DFT results

Within a mean-field microkinetic model on rev-vdW-DF2 (worse than guessing on published processes), Ru-on-Ru(0001) ALD (thermal, first reactant Ru(cod)(CO)3, second O2, third CH3OH) (doses: 10 Pa for 2 s then 100 Pa for 10 s then 100 Pa for 10 s, with 5 s purges, cod: 1,5-cyclooctadiene) (remark: this model missed its lab check; the model has no sink for the precursor's carbon, so any that stays limits growth; self-limited growth) is found to have a net Ru growth per cycle (300 °C) of 2.0 atoms/nm² and a net Ru growth per cycle (400 °C) of 1.4 atoms/nm².